Formula, Space group, Functional, Remark, Result
FeZn₅, #155, PBEsol+SOC, not the ground state, average DOS within approximately ±0.2 eV of the Fermi level 0.799 states/eV per atom; maximum site-projected spin moment 1.791 Bohr magnetons; maximum magnitude of the site-projected orbital moment 0.214 Bohr magnetons
Mo3N, P-6m2, optB88-vdW, -, average DOS within approximately ±0.2 eV of the Fermi level 1.148 states/eV per atom; ⟨vF⟩ 2.924 10⁵ m/s